Calculated properties

B1 InAs, under an applied pressure of 3 GPa by PBEsol → density of states within about 0.2 eV of the Fermi level 0.539 states/eV per atom, mean Fermi velocity 8.688 10⁵ m/s
Mg3Y2CuAu [Amm2] by MN15-L → density of states within about 0.2 eV of the Fermi level 0.667 states/eV per atom
Mg$_2$InN [R$\bar{3}$m] by PBEsol → density of states within about 0.2 eV of the Fermi level 0.237 states/eV per atom, mean Fermi velocity 6.635 10⁵ m/s
Ca2Pd3As [R-3m], on the lattice of Ca2Ni3As by PBEsol → density of states within about 0.2 eV of the Fermi level 0.406 states/eV per atom
Ga$_2$B$_2$N$_3$Sb [P3m1], at the lattice parameters of Ga$_2$B$_2$N$_3$As by rMGGAC → density of states within about 0.2 eV of the Fermi level 0.167 states/eV per atom
La₂PdZnSb₂O₂ [P4̄m2] by PBEsol → density of states within about 0.2 eV of the Fermi level 0.277 states/eV per atom
B2 CoGa, ε_[001] = +2.4%, uniaxial by r2SCAN-L (remark: doubtful: the average over energy may be far from the value at the Fermi level itself, and can even change the other way) → density of states within about 0.2 eV of the Fermi level 0.591 states/eV per atom
Zr$_4$RuAlC$_2$ [P$\bar{6}$m2], under an applied pressure of 8 GPa by PBEsol → density of states within about 0.2 eV of the Fermi level 0.584 states/eV per atom
Ru$_2$PtAl$_3$ [P4/mmm], under an applied pressure of 20 GPa by WC → density of states within about 0.2 eV of the Fermi level 0.441 states/eV per atom
cubic SrVO3 [Pm-3m] by r2SCAN → density of states within about 0.2 eV of the Fermi level 0.292 states/eV per atom, spin polarisation near the Fermi level 92.32 %, largest spin moment on one atom 0.882 μB
BaIrSiO$_6$ [P312], under +4.5% shear between [0001] and [11$\bar{2}$0] by r2SCAN → density of states within about 0.2 eV of the Fermi level 0.189 states/eV per atom, spin polarisation near the Fermi level 64.15 %, largest spin moment on one atom 1.519 μB, energy relative to the unstrained cell 3.187 meV/atom, shear stress 1.551 GPa
BaIn$_6$Si$_2$ [P4/mmm] by optPBE-vdW → density of states within about 0.2 eV of the Fermi level 0.561 states/eV per atom